Calculations on Tl3BS3 [P21/m] with r2SCAN yield a shortest B–S distance of 1.82 Å and a shortest Tl–S distance of 2.97 Å.
With r²SCAN+rVV10, we obtain for Cd5TeSe4 [P3m1] a shortest Cd–Se distance of 2.64 Å and a shortest Cd–Te distance of 2.77 Å.
With r2SCAN, we obtain for Ni2PdSb6 [P-31m] a shortest Ni–Sb distance of 2.53 Å and a shortest Pd–Sb distance of 2.71 Å.
Calculations on AgAlTeS [I212121] with r²SCAN+rVV10 yield a shortest Al–S distance of 2.27 Å, a shortest Al–Te distance of 2.59 Å and a shortest Ag–S distance of 2.61 Å.
With r2SCAN, we obtain for Ti4Pd3CaO12 [Im-3] a shortest Ti–O distance of 1.98 Å, a shortest Pd–O distance of 2.04 Å and a shortest Ca–O distance of 2.58 Å.
Calculations on Ti8Se3 [C2/m] with r2SCAN yield a shortest Ti–Se distance of 2.54 Å.
With r2SCAN, we obtain for Cu2Sr2O5 [Pbam] a shortest Cu–O distance of 1.84 Å and a shortest Sr–O distance of 2.57 Å.
Calculations on Y2VO4(AsO4) [I-4m2] with r2SCAN yield a shortest As–O distance of 1.69 Å, a shortest V–O distance of 1.71 Å and a shortest Y–O distance of 2.29 Å.
With r²SCAN+U, we obtain for FeSiP3O11 [R-3c] a shortest P–O distance of 1.49 Å, a shortest Si–O distance of 1.58 Å and a shortest Fe–O distance of 1.99 Å.
Calculations on La2NiRuO6 [P21/c] with r²SCAN+U yield a shortest Ru–O distance of 2.00 Å, a shortest Ni–O distance of 2.05 Å and a shortest La–O distance of 2.39 Å.
Calculations on jadeite (AlNaSi2O6) [C2/c] with r2SCAN yield a shortest Si–O distance of 1.59 Å, a shortest Al–O distance of 1.85 Å and a shortest Na–O distance of 2.36 Å.
Calculations on InAsSe3 [Cmc21] with r²SCAN+rVV10 yield a shortest As–Se distance of 2.47 Å and a shortest In–Se distance of 2.72 Å.
Calculations on ScP3O9 [Cc] with r2SCAN yield a shortest P–O distance of 1.48 Å and a shortest Sc–O distance of 2.07 Å.
With r2SCAN, we obtain for La3CdAlS7 [P63] a shortest Al–S distance of 2.23 Å, a shortest Cd–S distance of 2.66 Å and a shortest La–S distance of 2.87 Å.
With r2SCAN, we obtain for TlCr5S8 [C2/m] a shortest Cr–S distance of 2.35 Å and a shortest Tl–S distance of 3.34 Å.
With r2SCAN, we obtain for Sr3Ta6Si4O26 [P-62m] a shortest Si–O distance of 1.61 Å, a shortest Ta–O distance of 1.92 Å and a shortest Sr–O distance of 2.74 Å.
Calculations on TiMgNd2O6 [P21/c] with r2SCAN yield a shortest Ti–O distance of 1.96 Å, a shortest Mg–O distance of 2.06 Å and a shortest Nd–O distance of 2.35 Å.
With r2SCAN, we obtain for Pd20Te7 [R-3] a shortest Pd–Te distance of 2.64 Å.
Calculations on Ca4Ru6O19 [I23] with r2SCAN yield a shortest Ru–O distance of 1.90 Å and a shortest Ca–O distance of 2.26 Å.
Calculations on Nb2SrO6 [Pbam] with r2SCAN yield a shortest Nb–O distance of 1.86 Å and a shortest Sr–O distance of 2.60 Å.
With r2SCAN, we obtain for BeP2 [P41212] a shortest Be–P distance of 2.16 Å.
Calculations on TlCl2 [I41/a] with r²SCAN+rVV10 yield a shortest Tl–Cl distance of 2.46 Å.
With r2SCAN, we obtain for Bi2Ca2O5 [P21/c] a shortest Bi–O distance of 2.08 Å and a shortest Ca–O distance of 2.27 Å.
With r2SCAN, we obtain for perovskite WLaN3 a shortest W–N distance of 1.88 Å and a shortest La–N distance of 2.57 Å.
With r²SCAN+U, we obtain for MoLaBa2O6 [P21/c] a shortest Mo–O distance of 1.92 Å, a shortest La–O distance of 2.34 Å and a shortest Ba–O distance of 2.72 Å.
Calculations on sodalite-type Sr4Al6O16S [I-43m] with r2SCAN yield a shortest S–O distance of 1.48 Å, a shortest Al–O distance of 1.74 Å and a shortest Sr–O distance of 2.42 Å.
With r²SCAN+rVV10, we obtain for CaB2F8 [C2/m] a shortest B–F distance of 1.40 Å and a shortest Ca–F distance of 2.32 Å.
Calculations on ZrCrAgS4 [Imma] with r2SCAN yield a shortest Cr–S distance of 2.45 Å, a shortest Ag–S distance of 2.47 Å and a shortest Zr–S distance of 2.57 Å.
Calculations on Mg2OS [Pmmn] with r2SCAN yield a shortest Mg–O distance of 2.01 Å and a shortest Mg–S distance of 2.55 Å.
Calculations on CrIn2ZnF6 [I4/mmm] with r²SCAN+U yield a shortest Zn–F distance of 1.98 Å, a shortest Cr–F distance of 1.99 Å and a shortest In–F distance of 2.89 Å.
Calculations on NiSmP [P63/mmc] with r2SCAN yield a shortest Ni–P distance of 2.26 Å, a shortest Sm–Ni distance of 3.00 Å and a shortest Sm–P distance of 3.01 Å.
Calculations on Ti6O [P-31m] with r2SCAN yield a shortest Ti–O distance of 2.09 Å.